{"formula": "amorphous In-Ga-Zn oxide (In:Ga:Zn = 2:1:3)", "case": "O atom (bonded to 2 In and 2 Zn; 3.98 Å from the defect) at an O vacancy (charge +2; the missing O was bonded to 2 In and 2 Zn; nearest metals Zn at 1.8 Å, In at 2.6 Å, Zn at 2.6 Å, In at 2.7 Å and In at 3.4 Å)", "xc": "LAK on r²SCAN geometries", "remark": "such values missed their lab check; a learned potential made the glass; includes a lasting rearrangement of the glass", "oxygen-17 quadrupolar coupling C_Q [MHz]": -2.18}
{"formula": "amorphous In-Zn-O with In:Zn = 2:1", "case": "O atom (bonded to 3 In at 2.06 to 2.16 Å), melt-quench model no. 5, without defects", "xc": "LAK on r²SCAN geometries", "remark": "such values missed their lab check; a learned potential made the glass", "oxygen-17 quadrupolar coupling C_Q [MHz]": 4.93}